First-principles data

compound; symmetry; case; theory; remark; isotropic ⁶⁹Ga hyperfine coupling a [MHz]; axial ⁶⁹Ga hyperfine coupling b (A∥ = a + 2b) [MHz]
zinc-blende gallium(III) phosphide; F-43m, cubic; oxygen-sulfur pair (O(P)–S(P)), charge +1, spin 1/2, about Cs symmetry, nucleus: Ga with 4 P at 2.35 to 2.36 Å, 3.93 Å from the atom with the most spin, mean of 2 alike; DD-PBE0 on HSE06 geometries; "this charge is never the stable one; the isotropic part lacks core polarization"; 83.1; 5.37
zinc-blende gallium(III) arsenide; -; substitutional osmium on the gallium site (Os(Ga)), charge 0, spin 1/2, about C3v symmetry, nucleus: Ga with 4 As at 2.45 Å, 7.96 Å from the atom with the most spin, mean of 3 alike; DD-PBE0 on HSE06 geometries; "sensitive to the k-mesh; rough, as it's sensitive to the k-mesh; the isotropic part lacks core polarization"; 37.4; 1.02
wurtzite gallium(III) nitride; -; manganese-scandium pair (Mn(Ga)–Sc(Ga)), charge +1, spin 3/2, about Cs symmetry, nucleus: Ga with 4 N at 1.93 to 2.01 Å, 3.15 Å from the atom with the most spin, mean of 2 alike; HSE06; the isotropic part lacks core polarization; 20.7; 1.24
bixbyite indium sesquioxide; -; gallium-molybdenum pair (Ga(In)–Mo(In)), charge +1, spin 1, on the In site with 6 O at a mean 2.18 Å and the In site with 6 O at a mean 2.19 Å, about C1 symmetry, nucleus: Ga with 6 O at 2.00 to 2.24 Å, part of the defect, 3.35 Å from the atom with the most spin; PBEsol on HSE06 geometries; "not a gapped ground state in this method; the isotropic part lacks core polarization"; 122; 1.31
β-gallia; C2/m, monoclinic; titanium-zinc pair (Ti(Ga)–Zn(Ga)), charge +1, spin 1/2, on the Ga site with 4 O at a mean 1.84 Å and the Ga site with 6 O at a mean 2.00 Å, about C1 symmetry, nucleus: Ga with 4 O at 1.83 to 1.87 Å, 3.29 Å from the atom with the most spin; PBEsol on HSE06 geometries; the isotropic part lacks core polarization; -28.5; 0.78
MgO; Fm-3m; Ga on Mg's site next to Ga on Mg's site, charge +1, spin 1/2, about C2v symmetry, nucleus: Ga with 6 O at 2.07 to 2.27 Å, part of the defect and with the most spin; PBEsol on HSE06 geometries; "this charge is never the stable one; the isotropic part lacks core polarization"; 5949; 3.78
α-aluminium oxide; R-3c, rhombohedral; gallium-vacancy pair (Ga(Al)–V(O)), charge -1, spin 1/2, about C1 symmetry, nucleus: Ga with 3 O at 1.99 to 2.21 Å, part of the defect and with the most spin; PBEsol on HSE06 geometries; the isotropic part lacks core polarization; 790; 108
InGaZnO₄ (indium gallium zinc oxide); P2/m, monoclinic; nitrogen-vacancy pair (N(O)–V(In)), Ga and Zn ordered in rows, charge -1, spin 1/2, on the In site with 6 O at a mean 2.19 Å and the O site with 1 Ga and 3 In at a mean 2.15 Å, about C1 symmetry, nucleus: Ga with 4 O at 1.83 to 2.09 Å and 1 N at 2.00 Å, 2.0 Å from the atom with the most spin; r2SCAN on HSE06 geometries; "this charge is never the stable one; the isotropic part lacks core polarization; in a test radical the isotropic part was over 25% off the all-electron value"; -84.7; 2.49